SG4 run on Rb2NiBr4Cl2 (I4/mmm), (101) surface, 11.6 Å film finished: electron affinity = 5.55 eV
mBEEF run on CsKNa₂Te₂ (P3̄m1, #164), (101̄0) face, film thickness 13.9 Å finished: electron affinity = 2.71 eV
HSE06 run on InGa3AlP5 (Cm), (010) surface, 3.9 Å film finished: electron affinity = 3.46 eV
LDA run on Ga₂TeS (P6₃mc, #186), 2D form, 1 ML (remark: doubtful) finished: electron affinity = 4.03 eV
HSE12s+SOC run on GaAlSSe₂ (Cc, #9), (010) face, film thickness 5.7 Å finished: electron affinity = 3.94 eV
PBEsol run on AuAlS₂ (P2/c, #13), (010) face, film thickness 14.1 Å finished: electron affinity = 4.15 eV
PBEsol run on RbGdO₂ (R3̄m, #166), (112̄0) face, film thickness 5.3 Å finished: electron affinity = 1.55 eV
WC run on SrPtH₄ (Immm, #71), (001) face, film thickness 14.0 Å finished: electron affinity = 4.23 eV
LDA run on Ba₂Sn₃O₈ (C2/m, #12), (110) face, film thickness 5.7 Å finished: electron affinity = 3.13 eV
N12 run on BiSF (P6₃mc, #186), (112̄0) face, film thickness 6.0 Å finished: electron affinity = 3.18 eV
MVS run on NaSnF₂Br (P2₁/m, #11), (010) face, film thickness 8.1 Å finished: electron affinity = 1.99 eV
PBEsol run on AlSb (P42/mnm), (100) surface, 11.2 Å film finished: electron affinity = 4.68 eV; vs lab value: AlSb (zincblende, F-43m): electron affinity 3.64 eV (300 K)
HSE06 run on PtTeSe4, neutral Se vacancy (next to 1 Pt and 2 Te) in a sheet, 36-atom cell finished: electron affinity = 4.31 eV
r2SCAN run on cadmium selenide (P4₂/mnm, #136), (001) face, film thickness 8.6 Å finished: electron affinity = 4.11 eV; vs lab value: CdSe (hexagonal, P63mc): electron affinity 4.95 eV
HSE06 run on In₄GaPAs₄ (Cm, #8), (010) face, film thickness 8.4 Å finished: electron affinity = 3.76 eV
PBEsol run on CdZnSSe (Pm, #6), (010) face, film thickness 10.1 Å finished: electron affinity = 4.08 eV
TASK run on magnesium telluride (R3̄m, #166), 2D form, N = 2 layers finished: electron affinity = 1.98 eV
HSEsol+SOC run on anti-K2NiF4-type K₄OBr₂, (100) face, film thickness 5.1 Å finished: electron affinity = 1.20 eV
r2SCAN+rVV10 run on Cd3ZnSe3Te (Cm), (010) surface, 6.4 Å film finished: electron affinity = 3.81 eV
HISS run on Cd2Zn3S5 (Cm), (010) surface, 5.8 Å film finished: electron affinity = 3.32 eV
r2SCAN run on RbAg₂Cl₃, (010)-cut slab, ~8 Å thick, indexed on the ordered crystal's axes, outermost Ag replaced by Au finished: electron affinity = 3.96 eV
SCAN run on AgBr₃ (R3̄m, #166), (112̄0) face, film thickness 4.2 Å finished: electron affinity = 5.21 eV
r2SCAN run on MgZnO₂ (P4̄m2, #115), (100) face, film thickness 8.1 Å finished: electron affinity = 3.31 eV
HSEsol run on K₄BeP₂ (R3̄m, #166), (112̄0) face, film thickness 5.5 Å finished: electron affinity = 1.07 eV